HfO2 [Pca21], C on O's site, on the O site with 4 Hf neighbours at a mean 2.18 Å, net spin 1 μB at charge +5 and 0 μB at charge +4 | HISS (remark: it has rearranged away from the named sites; one charge is never the lowest (negative U); an unsure charge correction; a lower structure may be missing) | mass-weighted atomic displacement between the relaxed +5 and +4 charge states 2.53 amu^½ Å | maximum atomic displacement between charge states +5 and +4 0.21 Å
monoclinic ZrO2 [P21/c], C on O's site, threefold O site, charge -2 | HSE06 hybrid DFT | minimum carbon–zirconium separation r_min 2.01 Å | spring constant for stretching between carbon and the closest zirconium atom 14.5 eV/Å² | 2nd shortest C-Zr interatomic distance around C 2.04 Å | k_stretch(C–Zr) for the 2nd closest Zr atom to C 12.0 eV/Å² | 3rd shortest C–Zr interatomic distance 2.08 Å | C–Zr stretching force constant for the 3rd nearest Zr atom 9.6 eV/Å²
fluorite CaF2, palladium at an interstitial site (Pd_i) | HSE06 hybrid DFT (remark: a lower state may be missing; less sure for a partly filled d or f shell; the carriers may be the host's own; a charge may not be stable; the host's gap may be too narrow; this method missed its lab check) | ε(3+/2+) − E_v 0.79 eV | E_c − ε(3+/2+) 8.66 eV
reaction intermediate of InF3 + SiH2I2 → InF2I + SiH2FI (ligand exchange, gas phase), S = 0, old bonds retained and new bonds formed, not on the reaction path | PW6B95-D3(BJ)//ωB97X-D3(BJ) (remark: not checked against measurements) | ΔH_298 with respect to the isolated reactants -77.4 kJ/mol
HfN [Fm-3m], interstitial C, most stable site, C takes a site of N and pushes that atom out, C next to 6 Hf and 1 N, host N displaced off the lattice sites, C taken from diamond | r2SCAN meta-GGA (remark: not checked against measurements) | energy of solution ΔE_sol (ZPE not included) 3.98 eV
GaAs (F-43m) with Hg on 6.25% of the Ga sites (1.4×10²¹ cm⁻³), periodic array of neutral dopants, at the undoped r2SCAN lattice, no spin-orbit coupling | LAK on r2SCAN geometries (remark: not checked against measurements) | free-hole-to-acceptor ratio p/N_A 1
first transition state in the aqueous cleavage of the Si-N bond of Si(OSiH3)3-NHSiH3 (a cluster model of silicon oxynitride) by H2PO4⁻, 3 further explicit waters, etchant at 1 mol/L, associative path; at this point: Si-O forms | B3LYP-D4/C-PCM | distance between the central Si and the leaving N 1.719 Å | imaginary frequency magnitude 85 cm^-1 | Si-O distance (forming bond) 2.265 Å | angle of the bond being formed to the leaving-group bond 81 °
elementary step H2O* → OH* + H* on (CH3)3CN-covered Mo(321) with 3.0 preadsorbed (CH3)3CN per nm², in-plane cell area 1.67 nm² | rev-vdW-DF2 (remark: this method missed its lab check on clean surfaces' barriers; the layer rearranges into a lower form than its reference; the layer has a lower arrangement that the search missed; counts from the reactant's rearranged layer; the top may be too high, as its layer is in a higher form than the reactant's; the search may have missed a lower arrangement of the layer) | barrier height from the adsorbed reactant to the transition state 0.37 eV
α-cristobalite SiO2(101) with 4.9 single silanols per nm², reaction O-H* + Si(OMe)4 + MeNH2 → O-Si(OMe)3* + MeOH + MeNH2 (first ligand exchange), 1.63 nm² cell | transition-state theory on rev-vdW-DF2//r2SCAN+rVV10 (remark: r2SCAN+rVV10 missed its lab check on barriers; the products lie above the transition state) | log10(k/s⁻¹) from the adsorbed state at 100 °C 6.9 | log10(k/s⁻¹) from the adsorbed state at 200 °C 8.0 | log10(k/s⁻¹) from the adsorbed state at 300 °C 8.6 | log10(k/s⁻¹) from the adsorbed state at 400 °C 9.1
GaN, boron–iron defect pair (B_Ga–Fe_Ga), charge -1, spin 2, about C1 symmetry, nucleus: Ga with 4 N at 1.91 to 2.00 Å, 3.09 Å from the atom with the most spin | HSE06 hybrid DFT (remark: the isotropic part lacks core polarization) | Fermi contact term for ⁶⁹Ga 5.01 MHz | ⁶⁹Ga anisotropic hyperfine parameter b (A∥ = a + 2b) 0.59 MHz
gallium zinc oxide (amorphous, 1 Ga per 1 Zn), H atom (neighbours Ga at 1.59 Å (which has 3 O), Zn at 2.17 Å (3 O); nearest O at 2.80 and 2.81 Å) at an O vacancy holding one H (charge +1; as H on metal; the missing O was bonded to 1 Ga and 3 Zn; nearest metals Ga at 1.9 Å, Zn at 2.1 Å, Zn at 2.7 Å, Ga at 2.8 Å and Zn at 3.1 Å) | HSE06 on r2SCAN geometries (remark: such values missed their lab check, which had only other elements; a learned potential made the glass) | electric quadrupole coupling constant C_Q of the ²H nucleus 0.068 MHz | EFG asymmetry parameter η 0.14
α-Al2O3 [R-3c, #167], fluorine–magnesium defect pair (F_O–Mg_Al), charge -1, spin 1/2, about C1 symmetry, nucleus: Al with 5 O at 1.83 to 2.04 Å, with the most spin | PBEsol on HSE06 geometries (remark: this charge is never the stable one) | ²⁷Al quadrupolar coupling constant -5.06 MHz | Voronoi spin population of the atom 0.244 electrons